Q: What does r2SCAN+SOC give for the (100) surface of RhCu2In (space group I-4m2) (3.9 Å film) (remark: doubtful: it includes the strain energy of another functional's geometry)?
A: The E_surf is 1.47 J m⁻².

Q: What does r2SCAN give for the (100) surface of CoTa₂Si₂ (space group C2/m) (film thickness 8.4 Å)?
A: The DOS within ~0.2 eV of EF is 0.534 states/eV per atom.

Q: What does PBEsol give for Pt2In3 (space group P-3m1)?
A: The DOS within ~0.4 eV of EF is 0.242 states/eV per atom.

Q: What does r2SCAN give for VNb₂Ta₃C₆ (space group C2/m)?
A: The DOS within ~0.4 eV of EF is 0.388 states/eV per atom.

Q: What does r2SCAN give for vanadium at the Cr position in Cr₂WTa (space group Fm-3m) (sublattice concentration 1/16)?
A: The DOS within ~0.4 eV of EF is 0.618 states/eV per atom.

Task: estimate the SevenNet-l3i5 (machine-learned potential) result for BaLaAu4 (space group I-4m2) (remark: without LO-TO splitting).
Answer: highest Γ-point phonon frequency 146 cm⁻¹

Q: What does r2SCAN give for Sc6Mn3Al2GaC3 (space group C2/m)?
A: The mass density is 4.321 g/cm^3, the average nearest-neighbour interatomic distance is 2.228 Å, the unit-cell parameter a is 9.787 Å, the lattice parameter b is 6.418 Å, the c-axis length is 7.411 Å and the conventional-cell β is 101.1 °.

Q: What does PBEsol give for W₃CrV₈ (space group C2/m)?
A: The bulk modulus K is 233 GPa.

Task: estimate the PBEsol result for the neutral point defect Hᵢ in Cu₄AgGd (space group F-43m) (24 atoms/cell) (remark: doubtful: the result may have an error that comes from the set-up or the analysis).
Answer: largest on-site spin moment 6.994 μ_B

In experiments on bulk Al (Fm-3m), the band gap is 0 eV (a metal, no gap).
Q: What does HSE06 give for the (11-20) surface of Al (space group R-3m) (film thickness 11.4 Å)?
A: The computed electronic band gap is 0.00 eV.

Q: What does HSE06 give for the (010) surface of ZrSnS₃ (space group Pnma) (film thickness 5.5 Å)?
A: The average nearest-neighbour interatomic distance is 2.472 Å, the extent of the slab's atomic coordinates along the surface normal is 6.168 Å and the minimum distance between any two atoms is 2.385 Å.

Q: What does HSE12 give for GaPd₁₄Cr (space group P4/mmm)?
A: The DOS within ~0.4 eV of EF is 0.418 states/eV per atom, the spin polarization near the Fermi level is 46.08 % and the largest on-site spin moment is 3.727 μ_B.

Task: estimate the LDA result for Ti₅C₃Si₂ (space group C2/m).
Answer: DOS within ~0.4 eV of EF 0.343 states/eV per atom

Q: What does PET-OMat-S (machine-learned potential) give for the neutral point defect In_{P} (site 2 of 3) in ordered InP₀.₅As₀.₅ (space group Pm) (24-atom host supercell, chemical potentials taken from the elemental phases)?
A: The formation energy E_f is 2.00 eV.

Q: What does LDA give for HfZrRuSi2 (space group C2/m) (remark: doubtful: it includes the strain energy of another functional's geometry)?
A: The ΔEf is -0.94 eV/atom.

Q: What does TM give for ordered Mg₀.₇₅Cd₀.₂₅Te (space group Pm-3m)?
A: The ΔEf is -0.70 eV/atom.

Task: estimate the r2SCAN result for the (010) surface of Sn₂CaRb₂Se₄ (space group C2/m) (film thickness 8.3 Å).
Answer: ionization potential (IP) 4.32 eV

Q: What does PBEsol give for VSc₂AsO₈ (space group I-4m2)?
A: The me* is 1.80 m₀.

Task: estimate the vdW-DF-C09 result for the (0001) surface of Cr₃N₂ (space group R-3c) (film thickness 7.1 Å).
Answer: work function φ 5.71 eV

Q: What does HSE06 give for the (001) surface of TiNb2 (space group I4/mmm) (9.6 Å film)?
A: The work function φ is 3.70 eV.

Task: estimate the HISS result for the (110) surface of Cu₂Tl₂GeTe₄ (space group Fmm2) (film thickness 8.3 Å).
Answer: E_vac − E_CBM 4.14 eV

Task: estimate the rMS-RPBEl result for AlZrHf₄ (space group P-6).
Answer: atomic volume 21.2 Å^3/atom

Q: What does PBEsol give for the (110) surface of ordered Mg₀.₇₅Zn₀.₂₅Au (space group P4/mmm) (film thickness 4.6 Å)?
A: The DOS within ~0.2 eV of EF is 0.389 states/eV per atom.

Q: What does PBEsol give for the point defect Mo_{V} (next to 1 Rh and 13 V) in RhV₇ (space group I4/mmm) (sublattice concentration 1/28)?
A: The DOS within ~0.4 eV of EF is 0.932 states/eV per atom.